SiO2 glass, Sb_{Si}, mean over sites; HSE (remark: this method missed its lab check; a learned potential made the glass; HSE06 spreads holes too much in silica); vertical defect level above E_v, charge state +1 to 0 4.91 eV; E_C − E_t, vertical transition +1 → 0 2.59 eV; vertical defect level above E_v, charge state 0 to +1 0.82 eV; E_C − E_t, vertical transition 0 → +1 6.68 eV; vertical defect level above E_v, charge state 0 to -1 5.23 eV; E_C − E_t, vertical transition 0 → -1 2.27 eV
amorphous ZrO2, interstitial Al, mean over sites; HSE (remark: this method missed its lab check; a learned potential made the glass; only 1 of 6 sites gave a value); vertical defect level above E_v, charge state +2 to +1 4.46 eV; E_C − E_t, vertical transition +2 → +1 0.80 eV
HfSiO4 glass, Cd_{Si}, mean over sites; HSE (remark: this method missed its lab check; a learned potential made the glass; only 1 of 6 sites gave a value); vertical defect level above E_v, charge state 0 to -1 5.99 eV; E_C − E_t, vertical transition 0 → -1 0.02 eV
La2Si2O7 glass, Sr_{La}, mean over sites; HSE (remark: this method missed its lab check; a learned potential made the glass); vertical defect level above E_v, charge state 0 to -1 2.97 eV; E_C − E_t, vertical transition 0 → -1 2.91 eV
LaAlO3 glass, V_{O}, mean over sites; HSE (remark: this method missed its lab check; a learned potential made the glass; only 2 of 6 sites gave a value); vertical defect level above E_v, charge state 0 to -1 5.77 eV; E_C − E_t, vertical transition 0 → -1 -0.47 eV
amorphous GeO2, Sb on Ge's site, mean over sites; HSE (remark: this method missed its lab check; a learned potential made the glass); vertical defect level above E_v, charge state +1 to 0 4.77 eV; E_C − E_t, vertical transition +1 → 0 0.46 eV; vertical defect level above E_v, charge state 0 to +1 1.31 eV; E_C − E_t, vertical transition 0 → +1 3.92 eV; vertical defect level above E_v, charge state 0 to -1 4.86 eV; E_C − E_t, vertical transition 0 → -1 0.36 eV
amorphous Si2N2O, electrons trapped by the film itself, mean over sites; HSE (remark: this method missed its lab check in oxides; a learned potential made the glass); vertical defect level above E_v, charge state -1 to 0 1.71 eV; E_C − E_t, vertical transition -1 → 0 2.98 eV; vertical defect level above E_v, charge state -2 to -1 1.53 eV; E_C − E_t, vertical transition -2 → -1 3.16 eV
SiN1.333 glass, Ru_{i}, mean over sites; HSE (remark: this method missed its lab check in oxides; a learned potential made the glass); vertical defect level above E_v, charge state +3 to +2 0.57 eV; E_C − E_t, vertical transition +3 → +2 3.65 eV; vertical defect level above E_v, charge state +2 to +1 2.19 eV; E_C − E_t, vertical transition +2 → +1 2.02 eV; vertical defect level above E_v, charge state +1 to +2 0.14 eV; E_C − E_t, vertical transition +1 → +2 4.09 eV